DFT results

r2SCAN+rVV10 predicts that monoclinic AgZnGaSe₃ (Cm, monoclinic) has a percent change in lattice parameter a per 1% change in volume of 0.29, a percent change in lattice parameter b per 1% change in volume of 0.40 and a percent c-axis strain at 1% volumetric strain of 0.29.
r2SCAN + SOC gives orthorhombic NaCu₂NbS₄ (Ama2, orthorhombic) an intrinsic carrier conc. (T = 900 K) of 4.8e+15 per cm³.
r2SCAN predicts that monoclinic magnesium tetraphosphide (P2₁/c, monoclinic) (T/K = 300) has a lattice thermal conductivity along the a axis of 6.7 W m⁻¹ K⁻¹, a κL,b of 7.8 W m⁻¹ K⁻¹ and a c-axis lattice thermal conductivity of 8.8 W m⁻¹ K⁻¹.
r2SCAN+U predicts that CrVO4-type ferric vanadate (T/K = 600) has a κL of 5.2 W m⁻¹ K⁻¹, an isotope-pure lattice thermal conductivity (LTC) of 5.2 W m⁻¹ K⁻¹, a κ_lat (grain size 100 nm) of 4.1 W m⁻¹ K⁻¹, a lattice thermal diffusivity of 1.6 mm²/s, an isochoric heat capacity Cv of 3.15 MJ/(m³ K) and a Cv-weighted anharmonic phonon linewidth as % of frequency of 4.1.
r2SCAN gives tetragonal ordered Sr₀.₅Ca₀.₅F₂ (P4/mmm, tetragonal) an rms displacement of Sr along c at 298 K of 0.079 Å, an rms displacement of Sr perpendicular to c at 298 K of 0.079 Å, an rms displacement of Ca along c at 298 K of 0.083 Å, an rms displacement of Ca perpendicular to c at 298 K of 0.084 Å, an rms displacement of F along c at 298 K of 0.097 Å and an rms displacement of F perpendicular to c at 298 K of 0.100 Å.
r2SCAN + SOC gives monoclinic Sb₂Te₅ (C2/m, monoclinic) (remark: The undoped crystal's own electrons and holes change the coefficient by 10 μV/K or more up to 10¹⁹ per cm³ at 600 K and up to 10¹⁹ at 900 K, and the second set's often at heavier doping and lower temperature too. Those values, of which some even have their sign reversed, hang on the gap, and on giving electrons and holes the same relaxation time. r2SCAN usually makes a gap too narrow. HSE06 gives these bands a gap of 0.49 eV) an intrinsic S(300 K) along the σ_max axis of -228 μV K⁻¹, an intrinsic S(600 K) along the σ_max axis of -142 μV K⁻¹, an intrinsic S(900 K) along the σ_max axis of -105 μV K⁻¹, an intrinsic Seebeck coefficient along the second most conductive axis at 300 K of -79 μV K⁻¹, an intrinsic Seebeck coefficient along the second most conductive axis at 600 K of -62 μV K⁻¹ and an intrinsic Seebeck coefficient along the second most conductive axis at 900 K of -71 μV K⁻¹.
r2SCAN gives monoclinic Cu₂HfTe₃ (C2/m, monoclinic) a mean on-site force constant Φii of Cu of 68 N/m, a mean on-site force constant Φii of Hf of 152 N/m and a mean on-site force constant Φii of Te of 120 N/m.
r2SCAN+rVV10 gives orthorhombic CsAuTe (Pmma, orthorhombic) a highest lattice vibrational frequency of 205 cm^-1, a highest long-wavelength LO phonon frequency ωLO of 205 cm^-1, a mean phonon frequency of 75 cm^-1, a Debye characteristic temperature from the first moment of the phonon spectrum of 143 K, a widest phononic band gap of 26 cm^-1 and a phonon zero-point energy EZP of 13.9 meV/atom.